First-principles data

Q: What does WC give for BrClH2K4 (P2/m, no. 10) (-1.5% biaxial strain in the (001) plane)?
A: The theoretical smallest direct gap is 3.573 eV.